DFT results

[SevenNet-0 (machine-learned potential)] hexagonal Rb2NaP (No. 194): isotropic shear modulus μ (Hill approximation) = 6.44 GPa, polycrystalline Young's modulus (Hill) = 16.82 GPa, elastic modulus C11 = 24.01 GPa, elastic modulus C12 = 12.99 GPa, elastic modulus C13 = 10.84 GPa, elastic modulus C33 = 16.24 GPa